First-principles data

With HSE06 ΔSCF on r2SCAN+rVV10 geometries, we obtain for a surface Al atom (bonded to 5 O, and to F of the adsorbate; 3.3 Å below the adsorbate-free surface's top heavy atom) beside reacted ClF3 (split into ClFO (with O from the slab, with no bond to the surface) and 2 × F (on Al)) on a-Al2O3 with OH coverage of 7.2 nm⁻² (θ = 0.90 nm⁻²) (remark: its lab check passed, but had no case like this; one small patch, and a learned potential made the glass; the surface is metastable, as it has a lower form; other products may be lower) an Al 2p3/2 BE shift from the substrate signal of -0.04 eV.
With r2SCAN ΔSCF on r2SCAN+rVV10 geometries, we obtain for a surface Al atom (bonded to 6 Ru and 4 Al, and to I and Ti of the adsorbate; 0.1 Å below the adsorbate-free surface's top heavy atom; one of 2 alike) beside reacted TiI4 (split into I3Ti (on Al and Ru) and I (on Al and Ru)) on clean RuAl(110) slab (θ = 1.00 nm⁻²) (remark: its lab check passed, but had no case like this; other products may be lower) an Al 2p3/2 BE shift from the substrate signal of 0.38 eV, an Al 2p3/2 XPS shift due to initial-state effects, measured from the substrate's own peak of 0.49 eV and a screening component of the substrate-referenced aluminum 2p3/2 binding-energy shift of -0.11 eV.
Calculations on a surface Al atom (bonded to 6 Ni and 4 Al, and to S of the adsorbate; level with the adsorbate-free surface's top heavy atom; one of 2 alike) beside adsorbed atomic S on bare NiAl(110) (coverage 1.08 per nm²) with RPBE ΔSCF on r2SCAN+rVV10 geometries (remark: its lab check passed, but had no case like this) yield an Al 2p3/2 BE shift from the substrate signal of 0.33 eV.